Calculated properties

monoclinic WGe2(20-1) surface [C2/m, no. 12] was studied in DFT-r2SCAN, where its surface energy σ equals 1.0 J m⁻².

Within r2SCAN+U+rVV10, CuZr2O5 [P21/c] is found to have a ΔEf of -3.0 eV/atom.

Within DFT-r2SCAN, ScTaC2 [R-3m] is found to have a G of 189 GPa and a Young's modulus E of 450 GPa.

Within DFT-r2SCAN, monoclinic Zr6In2C3Bi4(001) surface [C2/m, no. 12] (remark: on (001), next to Bi and In) is found to have a r2SCAN activation energy for H2 dissociation from the gas phase of 1.21 eV, a transition-state energy ETS for dissociative adsorption of H2 (r²SCAN) of 1.21 eV and a H2 dissociated-state energy with the fragments next to each other (r2SCAN meta-GGA) of 1.03 eV.